Calculated properties

CCSD(T)//ωB97X-D3(BJ) predicts that the gas-phase dissociation HiPr-fmd → CH3CHNCHNHCH(CH3)2 + CH3 (parent molecule: N,N'-diisopropylformamidine) (remark: not checked against measurements) has a dissociation energy at 0 K of 3.33 eV.

PBE0-D3(BJ)//ωB97X-D3(BJ) gives the gas-phase dissociation CrCp(OH) → CrCp + OH (remark: not checked against measurements) a dissociation energy at 0 K of 4.38 eV.